Simulation summary

1. SrYMnS4 (P-1): r2SCAN energy offset ΔE to the next same-spin valence band 0.01 eV
2. tetragonal Ca5P3 (I4/mcm, No. 140): r²SCAN+rVV10 energy offset ΔE to the next same-spin valence band 0.15 eV
3. monoclinic CoP2O7 (P21, No. 4): r²SCAN+U energy offset ΔE to the next same-spin valence band 0.00 eV